Y2MnRh4Ge3 [P-4m2] was studied in r2SCAN meta-GGA, where its per-atom electron population of the occupied Y(4d) states equals 1.9, its Y 4d-band center vs. EF (occupied states) equals -2.61 eV, its per-atom electron population of the occupied Mn(3d) states equals 5.5, its Mn 3d-band center vs. EF (occupied states) equals -2.96 eV, its per-atom electron population of the occupied Rh(4d) states equals 8.4 and its Rh 4d-band center vs. EF (occupied states) equals -2.88 eV.
PbBi2Ta2O9 [Cmcm, orthorhombic] was studied in r2SCAN meta-GGA, where its per-atom electron population of the occupied Bi(6p) states equals 1.3, its VBM-referenced center of mass of the occupied Bi 6p partial DOS equals -3.70 eV, its per-atom electron population of the occupied Ta(5d) states equals 2.3, its VBM-referenced center of mass of the occupied Ta 5d partial DOS equals -4.20 eV, its per-atom electron population of the occupied O(2p) states equals 4.9 and its VBM-referenced center of mass of the occupied O 2p partial DOS equals -2.77 eV.
KCa2(HPO4)(H2PO4)3·2H2O [P1] was studied in r2SCAN meta-GGA, where its per-atom electron population of the occupied K(3p) states equals 6.0, its VBM-referenced center of mass of the occupied K 3p partial DOS equals -11.09 eV, its per-atom electron population of the occupied H(1s) states equals 0.4, its VBM-referenced center of mass of the occupied H 1s partial DOS equals -7.09 eV, its per-atom electron population of the occupied P(3p) states equals 1.1 and its VBM-referenced center of mass of the occupied P 3p partial DOS equals -4.94 eV.
Within r²SCAN+rVV10, NpBr4 (neptunium(IV) bromide) [C2/m, monoclinic] is found to have a per-atom electron population of the occupied Np(6d) states of 2.2, a per-atom electron population of the occupied Np(5f) states of 3.9, a VBM-referenced center of mass of the occupied Np 5f partial DOS of -0.86 eV, a per-atom electron population of the occupied Br(4p) states of 5.2 and a VBM-referenced center of mass of the occupied Br 4p partial DOS of -1.89 eV.
Within r2SCAN meta-GGA, BaRhPF [P4/nmm, tetragonal] is found to have a per-atom electron population of the occupied F(2p) states of 5.6 and a F 2p-band center vs. EF (occupied states) of -6.47 eV.
ScHfCS [P-3m1, trigonal] was studied in r2SCAN meta-GGA, where its per-atom electron population of the occupied Sc(3d) states equals 1.7, its Sc 3d-band center vs. EF (occupied states) equals -3.23 eV, its per-atom electron population of the occupied Hf(5d) states equals 2.9, its per-atom electron population of the occupied C(2p) states equals 3.5, its C 2p-band center vs. EF (occupied states) equals -3.01 eV and its per-atom electron population of the occupied S(3p) states equals 4.7.
YAuZn4 [Cmcm] was studied in r2SCAN meta-GGA, where its per-atom electron population of the occupied Y(4d) states equals 2.8, its Y 4d-band center vs. EF (occupied states) equals -2.09 eV, its per-atom electron population of the occupied Au(5d) states equals 9.7, its Au 5d-band center vs. EF (occupied states) equals -5.17 eV, its per-atom electron population of the occupied Zn(3d) states equals 10 and its Zn 3d-band center vs. EF (occupied states) equals -7.40 eV.
Ba4CoRe2O12 [R-3m, rhombohedral] was studied in r²SCAN+U, where its per-atom electron population of the occupied Ba(5p) states equals 5.9, its VBM-referenced center of mass of the occupied Ba 5p partial DOS equals -10.97 eV, its per-atom electron population of the occupied Co(3d) states equals 7.1, its VBM-referenced center of mass of the occupied Co 3d partial DOS equals -2.73 eV, its per-atom electron population of the occupied Re(5d) states equals 3.8 and its VBM-referenced center of mass of the occupied Re 5d partial DOS equals -5.36 eV.
Ba2Nb5O9 [P4/mmm, tetragonal] was studied in r2SCAN meta-GGA, where its per-atom electron population of the occupied Ba(5p) states equals 5.9, its Ba 5p-band center vs. EF (occupied states) equals -13.82 eV, its per-atom electron population of the occupied Nb(4d) states equals 3.3, its Nb 4d-band center vs. EF (occupied states) equals -3.98 eV, its per-atom electron population of the occupied O(2p) states equals 4.9 and its O 2p-band center vs. EF (occupied states) equals -5.82 eV.
Within r2SCAN meta-GGA, Y3Ni4In4 [Immm, orthorhombic] is found to have a per-atom electron population of the occupied Y(4d) states of 2.1, an Y 4d-band center vs. EF (occupied states) of -2.17 eV, a per-atom electron population of the occupied Ni(3d) states of 8.9, a Ni 3d-band center vs. EF (occupied states) of -1.65 eV, a per-atom electron population of the occupied In(5s) states of 1.1 and an In 5s-band center vs. EF (occupied states) of -6.03 eV.
Na2ZnTiO4 [I-4, tetragonal] was studied in r2SCAN meta-GGA, where its per-atom electron population of the occupied Zn(3d) states equals 10, its VBM-referenced center of mass of the occupied Zn 3d partial DOS equals -3.95 eV, its per-atom electron population of the occupied Ti(3d) states equals 2.1, its VBM-referenced center of mass of the occupied Ti 3d partial DOS equals -2.16 eV, its per-atom electron population of the occupied O(2p) states equals 5.1 and its VBM-referenced center of mass of the occupied O 2p partial DOS equals -1.63 eV.
Within r²SCAN+rVV10, In4HfTe4 [R-3, rhombohedral] is found to have a per-atom electron population of the occupied In(5s) states of 1.7, a VBM-referenced center of mass of the occupied In 5s partial DOS of -3.93 eV, a per-atom electron population of the occupied In(5p) states of 1.3, a per-atom electron population of the occupied Hf(5d) states of 2.8, a per-atom electron population of the occupied Te(5s) states of 1.7 and a VBM-referenced center of mass of the occupied Te 5s partial DOS of -11.24 eV.